compound	system	method	remark	result
carbon substituted for silicon near the interface of SiO2 with the (1-100) face of 4H-SiC	at a depth of 0.3 Å in amorphous SiO2 from interface 1, with 1 C and 3 O nearest neighbors	HSE06	one site in one model; involves a charge that breaks a bond of the interface's own	net spin moment (charge state -1) 1 μB; length of the C atom's shortest bond, to O (charge state -1) 1.376 Å; intrinsic atomic orbital (IAO) charge of the C atom (charge state -1) 0.62 e; largest Hirshfeld spin of one atom, on C (charge state -1) 0.42 μB
Si monovacancy near the interface between HfSiO4 and Si(001)	in Si, 1.8 Å from interface 1 (upper Si(001) face in contact with HfSiO4), site coordinated by 4 Si	HSE06	one site in one model; the defect moves or rebonds away from this site	net spin moment (charge state 0) 0.00 μB; shortest distance across the vacancy, Si-Si (charge state 0) 3.18 Å
interstitial O near the interface of amorphous ZrO2 on amorphous Al2O3	2.7 Å into the amorphous Al2O3 from interface 1, bonded to 1 Al + 1 O at charge +2, bonded to 2 Al + 1 Zr at charge -2	HSE06	one site in one model; its depth differs with its charge	net spin moment (charge state -1) 1 μB; length of the O atom's shortest bond, to Al (charge state -1) 1.971 Å; intrinsic atomic orbital (IAO) charge of the O atom (charge state -1) -0.48 e; largest Hirshfeld spin of one atom, on O (charge state -1) 0.77 μB
N_O defect near the interface between amorphous Al2O3 and the amorphous InGa3Zn2O8 beneath it	at a depth of 1.2 Å in amorphous Al2O3 from interface 1, with 2 Al and 1 Ga nearest neighbors	HSE06	one site in one model	net spin moment (charge state 0) 1 μB; length of the N atom's shortest bond, to Al (charge state 0) 1.891 Å; intrinsic atomic orbital (IAO) charge of the N atom (charge state 0) -0.70 e; largest Hirshfeld spin of one atom, on N (charge state 0) 0.78 μB
C on an inner site of N in free-standing monolayer MoSi2N4	-	HSE06	such sites, shapes and spins missed their lab check	net spin moment (charge -1) 0.0 μB; distance from the C atom to its nearest neighbour, Si (charge -1) 1.79 Å; Bader charge of the C atom (charge -1) -1.69 e
an O vacancy with added F near the interface of monoclinic HfO2(001) on amorphous SiO2	0.2 Å into the monoclinic HfO2 from interface 1	HSE06	one site in one model; the defect moves or rebonds away from this site; its depth differs with its charge	net spin moment (charge state -1) 0.00 μB; length of the F atom's shortest bond, to Hf (charge state -1) 2.093 Å; intrinsic atomic orbital (IAO) charge of the F atom (charge state -1) -0.47 e
interstitial H near the interface of amorphous Al2O3 on bixbyite In2O3(001)	2.6 Å into the bixbyite In2O3 from interface 2, bonded to 1 O at charge +1, bonded to 1 Al + 1 In at charge -1	HSE06	one site in one model	net spin moment (charge state +1) 0.00 μB; length of the H atom's shortest bond, to O (charge state +1) 0.984 Å; intrinsic atomic orbital (IAO) charge of the H atom (charge state +1) 0.37 e
V_O–NH complex near the a-Al2O3/β-Ga2O3(-201) interface	d_int = 1.1 Å (in a-Al2O3, from interface #1)	HSE06	one site in one model	net spin moment (charge state 0) 0.00 μB
O interstitial near where Al2O3 meets the (0001) face of GaN	3.8 Å into the amorphous Al2O3 from interface 1, the Ga face, (0001), of GaN against Al2O3, bonded to 2 Al + 1 Ga at charge 0, bonded to 2 Al + 1 Ga at charge -2	HSE06	one site in one model; the defect moves or rebonds away from this site	net spin moment (charge state 0) 0.00 μB; length of the O atom's shortest bond, to Al (charge state 0) 1.810 Å; intrinsic atomic orbital (IAO) charge of the O atom (charge state 0) -0.82 e
O vacancy close to the Ge(110)/GeO2 interface	interface 1, depth 5.2 Å into a-GeO2, 2 germanium neighbors	HSE06	one site in one model	net spin moment (charge state 0) 0.00 μB; shortest distance across the vacancy, Ge-Ge (charge state 0) 2.58 Å